{"formula": "Zn2SnRb2Te4(0 1 0) surface", "sg": "C2/m", "case": "4.4 Å thick layer", "xc": "DFT-HSE06", "specific surface energy [J/m2]": 0.19}
{"formula": "Ag3Cu2NiIr", "sg": "Cm", "xc": "DFT-r2SCAN", "mean atomic volume [Å3/atom]": 14.2}